Calculated properties

Calculations on Ge₃Si₃N₈ in P6̄, hexagonal with RPBE yield a computed largest spacing between adjacent energy levels near the Fermi level of 3.442 eV and a computed HOMO-LUMO energy gap ΔEHL of 3.442 eV.
With HSE06 hybrid DFT, we obtain for Cd₃Zn₃Se₃Te₂S in Cm, monoclinic a computed energy band gap of 1.95 eV.
Calculations on a sheet of SnGeSe₄ with HSE03 yield a computed energy band gap of 0.72 eV.
With PW91, we obtain for a (112̄0)-oriented In₂Bi surface in P6₃/mmc, hexagonal (film 5.4 angstroms in thickness) a computed energy band gap of 0.00 eV.
With DFT (PBEsol), we obtain for GeSiO4 in Cmmm a computed largest spacing between adjacent energy levels near the Fermi level of 2.398 eV and a computed HOMO-LUMO energy gap ΔEHL of 2.398 eV.
Calculations on a (111)-oriented LiGa₃ surface in Pm3̄m, cubic (film 9.3 angstroms in thickness) with DFT (PBEsol) yield an avg. NN distance rNN of 2.790 Å, a film thickness measured between the outermost atomic centers of 7.370 Å and a shortest interatomic distance of 2.780 Å.
Calculations on Cd_Al in CuAlSn₂O₆ in R3, rhombohedral (on 1 of 4 sublattice sites) with DFT (PBE) yield a density of electronic states g(E) within roughly 0.4 eV on either side of the Fermi level of 0.208 states/eV per atom.
With DFT (PBEsol), we obtain for Cs₂PtCl₅F in I4mm, tetragonal an average electronic part of the relative permittivity of 3.055, an orientationally averaged refractive index in the long-wavelength limit of 1.748 and an optical birefringence (extraordinary minus ordinary) of -0.075.
Calculations on a (100)-oriented PbFCl-type barium hydride chloride surface (film 4.3 angstroms in thickness) with DFT (PBEsol) yield a surface energy σ of 0.42 J/m^2.
With r2SCAN meta-GGA, we obtain for the (101) surface of cobalt distannide (CoSn₂) in I4/mcm, tetragonal (film 8.2 angstroms in thickness) a surface energy σ of 0.77 J/m^2.
With PET-OMAD-S (machine-learned potential), we obtain for Si5Ge4Sn in R3m a compression modulus of 71 GPa.
With DFT (PBE), we obtain for Zn_Al (q = 0) in ZnCdGaAl₃O₈ in R3m, rhombohedral (28 atoms per supercell) a computed largest spacing between adjacent energy levels near the Fermi level of 2.679 eV and a computed HOMO-LUMO energy gap ΔEHL of 0.000 eV.
With HSE06 hybrid DFT, we obtain for GeSb₂Se₄ in R3m, rhombohedral (remark: doubtful: the step to a band edge, which was taken from another method's bands, may not hold here) a computed energy band gap of 0.34 eV.
Calculations on V_Li (q = 0) (11-fold site) in Li₂Si in R3̄m, rhombohedral (24 atoms per supercell) with DFT (PBEsol) yield a density of electronic states g(E) within roughly 0.4 eV on either side of the Fermi level of 0.180 states/eV per atom.
With DFT (PBE), we obtain for a (100)-oriented LiSc₂Ga₂ surface in P4/mbm, tetragonal (film 6.9 angstroms in thickness) a WF of 3.40 eV.
Calculations on a (100)-oriented IrCuAl₄ surface in I422, tetragonal (film 6.1 angstroms in thickness) with SevenNet-0 (machine-learned potential) yield a surface energy σ of 1.29 J/m^2.
Calculations on Hf_Zr (q = 0) in a sheet of HfZrSnSe₆ (36 atoms per supercell) with DFT (PBE) yield a VBM depth below vacuum of 5.81 eV.
Calculations on a (112̄0)-oriented CoZn surface in P6̄m2, hexagonal (film 7.7 angstroms in thickness) with DFT (PBEsol) yield an avg. NN distance rNN of 2.375 Å, a film thickness measured between the outermost atomic centers of 6.696 Å and a shortest interatomic distance of 2.270 Å.
Calculations on RuCuAl₄ in I422, tetragonal with PET-OMat-S (machine-learned potential) yield a Hill shear modulus of 30.23 GPa, an isotropic Young's modulus in the Voigt–Reuss–Hill (VRH) scheme of 80.03 GPa, an elastic constant C11 of 113.1 GPa, an elastic constant C12 of 105.4 GPa, an elastic constant C13 of 24.70 GPa and an elastic constant C33 of 149.3 GPa.
With HSE06 hybrid DFT, we obtain for MnZnS₂ in P3m1, trigonal (remark: not the ground state) a computed energy band gap of 2.35 eV.
Calculations on a sheet of Mo₂S₃Se in Cm, monoclinic (1L) with DFT (PBE) (remark: doubtful) yield a CBM depth below vacuum of 4.32 eV.
Calculations on ScGa₂Al₃N₆ in C2/m, monoclinic with DFT (PBE) yield a lattice constant a of 5.152 Å, a unit-cell parameter b of 8.943 Å and a lattice parameter c of 5.184 Å.
With DFT-LDA, we obtain for a (010)-oriented ScInN₂ surface in C2/m, monoclinic (film 4.9 angstroms in thickness) a WF of 4.44 eV.
Calculations on a sheet of TaNbS4 with r2SCAN meta-GGA yield an average in-plane Young's modulus of the sheet of 104.4 N/m.